Simulation summary

LaMoN3 (space group R3c) by DD-RSH-CAM with spin-orbit coupling => calculated bandgap difference (lowest direct − fundamental, DD-RSH-CAM) 0.38 eV
Sr₂O(O₃) (space group Cmcm) by DD-RSH-CAM with spin-orbit coupling => calculated bandgap difference (lowest direct − fundamental, DD-RSH-CAM) 0.00 eV